MACE-MPA-0 (machine-learned potential) predicts that tetragonal LaRhAsO (space group P4/nmm) has a volume of 18 Å³/atom.